DFT results

Calculations on Bi6S2Te7 (C2/m) with LDA (remark: doubtful: it relaxed to a cell whose proportions differ from the given one's by over 8%) yield a theoretical band gap of 0.17 eV.
Calculations on IrSn (#221) with LDA (VWN) yield a density of states within about 0.2 eV of the Fermi level of 1.109 states/eV per atom and a mean Fermi velocity of 3.813 10⁵ m/s.
With PET-OMat-S (machine-learned potential), we obtain for HfTiN2 (Pmmn) a bulk modulus of 251 GPa.
Calculations on Ga5Sn3 (#123) with r²SCAN yield a volume of 21.5 Å³ per atom.
With LDA, we obtain for Sc2Ge2O7 (scandium pyrogermanate) (#15) (remark: doubtful: it includes the strain energy of another functional's geometry) an energy of formation of -2.91 eV per atom.
Calculations on Mg5Na (#191) with GGA-PBEsol yield a density of states within about 0.2 eV of the Fermi level of 0.403 states/eV per atom, a shear modulus (Hill average) of 18.15 GPa, a Young's modulus (Hill average) of 44.28 GPa, an elastic constant C11 of 46.20 GPa, an elastic constant C12 of 13.96 GPa and an elastic constant C13 of 13.93 GPa.
With r²SCAN, we obtain for AuBi4Fe (#10) a net moment of 0.31 μB per atom.
Calculations on H6NiSr (#166) with HSE yield a volume of 9.4 Å³ per atom.
Calculations on BeCd6S3Te4 (#160) with r²SCAN yield an energy of formation of -0.59 eV per atom.
Calculations on UAu2Si2 (I4/mmm) with HISS yield a net moment of 0.00 μB per atom.
Calculations on HfS2Se2V (#12) with SCAN+rVV10 yield a density of states within about 0.2 eV of the Fermi level of 0.307 states/eV per atom, a spin polarisation near the Fermi level of 72.17 % and a largest spin moment on one atom of 1.396 μB.
With WC, we obtain for MnNiZn6 (#225) (remark: not the ground state) a net moment of 0.26 μB per atom.
With GGA-PBEsol, we obtain for Ca2Au2AsSb (P3m1) a volume of 22.7 Å³ per atom.
With LDA, we obtain for C5FeS5 (#15) (under 6 GPa pressure) a mean electron mass of 4.42 electron masses.
Calculations on Co2Fe2PtNi3 (I4mm) with GGA-PBEsol yield an energy of formation of -0.05 eV per atom.
With LDA, we obtain for MgPSe3 (#148) a mean electron mass of 0.58 electron masses.
Calculations on Ag3Br5K2 (#12) with r²SCAN yield a density of 4.558 g/cm³, a mean distance to the nearest neighbour of 2.880 Å, a lattice constant a of 14.83 Å, a lattice constant b of 4.359 Å, a lattice constant c of 10.74 Å and a β of the conventional cell of 122.7 °.
Calculations on HP-bismuth(III) oxide with r²SCAN yield a hole mass (harmonic mean over directions) of 1.107 m_e.
Calculations on Mo3Rh2Ni (P-6m2) with HSE yield a bulk modulus of 277 GPa.
Calculations on Al3In2N5 (#12) (+1% (001) biaxial strain) with PET-MAD-S 1.6+D3(BJ) (machine-learned potential) yield an energy relative to the unstrained cell of 2.672 meV/atom and a mean in-plane stress, positive in tension of 4.169 GPa.
With HSE12s+SOC, we obtain for In7Te (Fm-3m) (+1.6% uniaxial strain along [111], other dimensions held) (remark: doubtful) a density of states within about 0.2 eV of the Fermi level of 0.405 states/eV per atom.
Calculations on InAl3N2P2 (P3m1) (on the lattice of GaAl3N2P2) with r²SCAN yield a mean distance to the nearest neighbour of 2.079 Å and a mean distance from the In site to its 4 nearest neighbours of 2.132 Å.
Calculations on Cu2Au3Sn (Cmmm) with HSE yield an energy of formation of -0.05 eV per atom.
With AM05, we obtain for CLiNi3 (#221) a theoretical band gap of 0.00 eV.